Simulation summary

When the reaction O-H* + HfCp2Cl2 → O-Hf(C5H5)Cl2* + CpH (HfCp2Cl2 = dichlorobis(cyclopentadienyl)hafnium) on hydroxylated m-ZrO₂(-111) surface (4.5 bridging OH/nm²) (A = 1.33 nm², P = 10 Pa) is calculated with transition-state theory on HSE06-D3(BJ)//r²SCAN+rVV10 (remark: r2SCAN+rVV10 missed its lab check on sticking probabilities; a higher saddle may lie on the way; a lower path may exist; includes a rearrangement of the surface; other bonds change too), the log10 of the net rate per site in s⁻¹, ignoring competing reactions (150 °C) is 2.1, the log10 of the net rate per site in s⁻¹, ignoring competing reactions (250 °C) is 3.9, the log10 of the net rate per site in s⁻¹, ignoring competing reactions (350 °C) is 4.0 and the log10 of the net rate per site in s⁻¹, ignoring competing reactions (450 °C) is 4.0.

When the reaction Ru(EtCp)* + H2 → RuH(EtCp)* + H* (with that H on an atom that held the fragment) on TiN(111), with a full layer of O in the places of the next N, and H on one O in three, carrying the product of O-H* + Ru(EtCp)(NC4H4) → O-Ru(EtCp)* + pyrrole (0.93 nm² cell, gas at 10 Pa) is calculated with transition-state theory on r²SCAN+rVV10 (remark: not checked against measurements; the precursor's own reaction is doubtful; the product can fall back, so it assumes a further step that takes 1 s), the log10 of the net rate per site in s⁻¹, ignoring competing reactions (150 °C) is -16.2, the log10 of the net rate per site in s⁻¹, ignoring competing reactions (250 °C) is -15.2, the log10 of the net rate per site in s⁻¹, ignoring competing reactions (350 °C) is -14.5 and the log10 of the net rate per site in s⁻¹, ignoring competing reactions (450 °C) is -14.0.

We ran transition-state theory on r²SCAN+rVV10 on the reaction SiH3(NSi2H6) → SiH2(NSi2H6)* + H* at a full inhibitor layer of butanethiol (bound by BuSH → C4H9S* + ½ H2; 6.1 per nm²), less one molecule per cell, on clean W(110) (A = 1.48 nm², P = 10 Pa) (remark: not checked against measurements; from a constrained structure, not a true saddle; other bonds change too; the reference layer relaxed to a lower form; the top may be a constrained point on the way into the layer; with estimated vibrations) and found that its log10 of the net rate per site in s⁻¹, ignoring competing reactions (150 °C) is -1.0, its log10 of the net rate per site in s⁻¹, ignoring competing reactions (250 °C) is -0.8 and its log10 of the net rate per site in s⁻¹, ignoring competing reactions (350 °C) is -0.7.

When the reaction O-H* + Hf(NMe2)4 → O-Hf(NMe2)3* + HNMe2 (Hf(NMe2)4 = tetrakis(dimethylamido)hafnium) at a full inhibitor layer of imidazole (bound by imidazole + OH* → C3H3N2* + H2O; 3.3 per nm²), less one molecule per cell, on non-crystalline HfO₂ with 6.7 surface OH groups per square nanometer (A = 1.19 nm², P = 10 Pa) is calculated with transition-state theory on HSE06-D3(BJ)//r²SCAN+rVV10 (remark: not checked against measurements; from a constrained structure, not a true saddle; one patch of a glass that a learned potential made; with estimated vibrations), the log10 of the net rate per site in s⁻¹, ignoring competing reactions (150 °C) is 4.1, the log10 of the net rate per site in s⁻¹, ignoring competing reactions (250 °C) is 4.1 and the log10 of the net rate per site in s⁻¹, ignoring competing reactions (350 °C) is 3.8.

We ran transition-state theory on ωB97M-V//r²SCAN+rVV10 on the reaction N-H* + Ru(dmbd)(CO)3 → N-Ru(CO)3(dmbd·H)* (Ru(dmbd)(CO)3 = tricarbonyl(2,3-dimethylbutadiene)ruthenium) on non-crystalline Si₃N₄ with areal densities of 4.3 F and 4.3 NH per square nanometre (A = 1.16 nm², P = 10 Pa) (remark: r2SCAN+rVV10 missed its lab check on sticking probabilities; its edge-sharing tetrahedra may be unusually reactive; one patch of a glass that a learned potential made; the product can fall back, so it assumes a further step that takes 1 s; the slab has a lower form; with estimated vibrations) and found that its log10 of the net rate per site in s⁻¹, ignoring competing reactions (150 °C) is -19.2, its log10 of the net rate per site in s⁻¹, ignoring competing reactions (250 °C) is -16.0, its log10 of the net rate per site in s⁻¹, ignoring competing reactions (350 °C) is -13.9 and its log10 of the net rate per site in s⁻¹, ignoring competing reactions (450 °C) is -13.6.

When the reaction O-H* + Ir(MeCp)(chd) → O-Ir(MeCp)(chd·H)* (Ir(MeCp)(chd) = (1,3-cyclohexadiene)(methylcyclopentadienyl)iridium) at a full inhibitor layer of (dimethylamino)trimethylsilane (bound by SiMe3(NMe2) + H* → SiC3H9* + C2H7N; 2.8 per nm²) on amorphous SiO2 with 4.1 OH per nm² (1.45 nm² cell, gas at 10 Pa) is calculated with transition-state theory on optB88-vdW//r²SCAN+rVV10 (remark: not checked against measurements; from a constrained structure, not a true saddle; one patch of a glass that a learned potential made; the final products' energy is unknown; the slab has a lower form; with estimated vibrations), the log10 of the net rate per site in s⁻¹, ignoring competing reactions (150 °C) is -57.6, the log10 of the net rate per site in s⁻¹, ignoring competing reactions (250 °C) is -46.9 and the log10 of the net rate per site in s⁻¹, ignoring competing reactions (350 °C) is -39.7.

We ran transition-state theory on rev-vdW-DF2//r²SCAN+rVV10 on the reaction Mo(C6H6)2 → C12H11Mo* + H* (by C-H scission, on the surface's metal atoms) on bare c-TaN(100) (distorted) (A = 1.54 nm², P = 10 Pa) (remark: this method missed its lab check on sticking probabilities; a lower, reacted state exists; a structure isn't fully relaxed; its electronic state is in doubt; the ideal slab's distortion is peculiar to this cell; the saddle may be that of another motion; with estimated vibrations) and found that its log10 of the net rate per site in s⁻¹, ignoring competing reactions (150 °C) is -10.7, its log10 of the net rate per site in s⁻¹, ignoring competing reactions (250 °C) is -8.9, its log10 of the net rate per site in s⁻¹, ignoring competing reactions (350 °C) is -7.5 and its log10 of the net rate per site in s⁻¹, ignoring competing reactions (450 °C) is -6.6.

When the reaction Ru(EtCp)2 → C14H17Ru* + H* (by C-H scission; Ru(EtCp)2 = bis(ethylcyclopentadienyl)ruthenium) on clean Ta(110) (A = 1.23 nm², P = 10 Pa) is calculated with transition-state theory on r²SCAN+rVV10 (remark: this method missed its lab check on sticking probabilities; assumes that the H is carried off; the adsorbed molecule has a nearly broken bond; with estimated vibrations), the log10 of the net rate per site in s⁻¹, ignoring competing reactions (150 °C) is 3.5, the log10 of the net rate per site in s⁻¹, ignoring competing reactions (250 °C) is 4.1, the log10 of the net rate per site in s⁻¹, ignoring competing reactions (350 °C) is 4.1 and the log10 of the net rate per site in s⁻¹, ignoring competing reactions (450 °C) is 4.1.

We ran transition-state theory on r²SCAN+rVV10 on the reaction CH3S* → CH3* + S* at a full inhibitor layer of methanethiol (bound by MeSH → CH3S* + ½ H2; 7.8 per nm²) on clean Mo(110) (lateral cell area: 1.54 nm²) (remark: this method missed its lab check on layers' densities and losses; the product can fall back, so it assumes a further step that takes 1 s; the products may lie far above their lowest places; with estimated vibrations) and found that its log10 of the net rate per site in s⁻¹, ignoring competing reactions (150 °C) is 2.4, its log10 of the net rate per site in s⁻¹, ignoring competing reactions (250 °C) is 1.9 and its log10 of the net rate per site in s⁻¹, ignoring competing reactions (350 °C) is 1.5.

We ran transition-state theory on rev-vdW-DF2//r²SCAN+rVV10 on the reaction C4H9S* → C4H9* + S* at a full inhibitor layer of butanethiol (bound by BuSH → C4H9S* + H*; 3.6 per nm²) on clean CoSi₂(111) terminated by a Si-Co-Si trilayer (lateral cell area: 1.10 nm²) (remark: r2SCAN+rVV10 missed its lab check on layers' densities and losses; the loss may only thin the layer; the products may lie far above their lowest places; with estimated vibrations) and found that its log10 of the net rate per site in s⁻¹, ignoring competing reactions (150 °C) is -2.6, its log10 of the net rate per site in s⁻¹, ignoring competing reactions (250 °C) is 0.5, its log10 of the net rate per site in s⁻¹, ignoring competing reactions (350 °C) is 2.6 and its log10 of the net rate per site in s⁻¹, ignoring competing reactions (450 °C) is 4.1.

When the reaction Ge-H* + Hf(NMe2)4 → Ge-Hf(NMe2)3* + HNMe2 (Hf(NMe2)4 = tetrakis(dimethylamido)hafnium) on H/Ge(100)-(2×1) at one H per dimer atom (A = 1.28 nm², P = 10 Pa) is calculated with transition-state theory on optB88-vdW//r²SCAN+rVV10 (remark: r2SCAN+rVV10 missed its lab check on sticking probabilities), the log10 of the net rate per site in s⁻¹, ignoring competing reactions (150 °C) is 3.6, the log10 of the net rate per site in s⁻¹, ignoring competing reactions (250 °C) is 2.5, the log10 of the net rate per site in s⁻¹, ignoring competing reactions (350 °C) is 1.7 and the log10 of the net rate per site in s⁻¹, ignoring competing reactions (450 °C) is 1.2.

When the reaction C8H20NSi* + H2 → SiMe2(nBu)(NMe2) + H* at a full inhibitor layer of butyl(dimethylamino)dimethylsilane (bound by SiMe2(nBu)(NMe2) → SiC8H20N* + ½ H2; 1.3 per nm²) on clean Cu(111) (A = 1.48 nm², P = 10 Pa) is calculated with transition-state theory on rev-vdW-DF2//r²SCAN+rVV10 (remark: r2SCAN+rVV10 missed its lab check on layers' densities and losses), the log10 of the net rate per site in s⁻¹, ignoring competing reactions (150 °C) is -5.2, the log10 of the net rate per site in s⁻¹, ignoring competing reactions (250 °C) is -3.7, the log10 of the net rate per site in s⁻¹, ignoring competing reactions (350 °C) is -2.7 and the log10 of the net rate per site in s⁻¹, ignoring competing reactions (450 °C) is -2.0.

When the reaction [C6H6N]* + InMe3 → Me* + [C6H6N]InMe2 (InMe3 = trimethylindium) at a full inhibitor layer of aniline (bound by aniline + OH* → C6H6N* + H2O; 4.5 per nm²) on non-crystalline Al₂O₃ with 7.2 surface OH groups per square nanometer (A = 1.11 nm², P = 10 Pa) is calculated with transition-state theory on optB88-vdW//r²SCAN+rVV10 (remark: not checked against measurements; one patch of a glass that a learned potential made; the slab has a lower form; with estimated vibrations), the log10 of the net rate per site in s⁻¹, ignoring competing reactions (150 °C) is -22.8, the log10 of the net rate per site in s⁻¹, ignoring competing reactions (250 °C) is -19.1 and the log10 of the net rate per site in s⁻¹, ignoring competing reactions (350 °C) is -16.5.

When the reaction [C8H18O3P]* + HfCl4 → Cl* + [C8H18O3P]HfCl3* at a full inhibitor layer of octylphosphonic acid (bound by OctPO3H2 → PC8H18O3* + ½ H2; 5.7 per nm²) on bare Ru(0001) (1.57 nm² cell, gas at 10 Pa) is calculated with transition-state theory on optB88-vdW//r²SCAN+rVV10 (remark: not checked against measurements; a lower path may exist; from a constrained structure, not a true saddle; the final products' energy is unknown; the top may be a constrained point on the way into the layer; with estimated vibrations), the log10 of the net rate per site in s⁻¹, ignoring competing reactions (150 °C) is -41.5, the log10 of the net rate per site in s⁻¹, ignoring competing reactions (250 °C) is -33.6 and the log10 of the net rate per site in s⁻¹, ignoring competing reactions (350 °C) is -28.2.

When the reaction Ru(EtCp)2 → C14H17Ru* + H* (by C-H scission, and then H2O leaves to the gas; Ru(EtCp)2 = bis(ethylcyclopentadienyl)ruthenium) at a full inhibitor layer of pyridine (bound by pyridine → pyridine*; 1.9 per nm²) on disordered RuO2 layer on Ru(0001), with 3.8 OH per nm² (a model of ruthenium's native oxide) (1.57 nm² cell, gas at 10 Pa) is calculated with transition-state theory on rev-vdW-DF2//r²SCAN+rVV10 (remark: not checked against measurements; its electronic state is in doubt; one patch of a glass that a learned potential made; the reference layer relaxed to a lower form; with estimated vibrations), the log10 of the net rate per site in s⁻¹, ignoring competing reactions (150 °C) is -5.5, the log10 of the net rate per site in s⁻¹, ignoring competing reactions (250 °C) is -4.7 and the log10 of the net rate per site in s⁻¹, ignoring competing reactions (350 °C) is -4.1.

We ran transition-state theory on rev-vdW-DF2//r²SCAN+rVV10 on the reaction O-[C5H13O2Si]* + MoCl5 → O-MoCl4* + [C5H13O2Si]Cl at a full inhibitor layer of trimethoxy(propyl)silane (bound by Si(nPr)(OMe)3 + H* → SiC5H13O2* + CH4O; 1.6 per nm²) on amorphous Ta2O5 with 4.7 OH per nm² (1.27 nm² cell, gas at 10 Pa) (remark: not checked against measurements; an unconfirmed saddle; one patch of a glass that a learned potential made; the slab has a lower form; with estimated vibrations) and found that its log10 of the net rate per site in s⁻¹, ignoring competing reactions (250 °C) is -7.7, its log10 of the net rate per site in s⁻¹, ignoring competing reactions (400 °C) is -6.1 and its log10 of the net rate per site in s⁻¹, ignoring competing reactions (550 °C) is -5.1.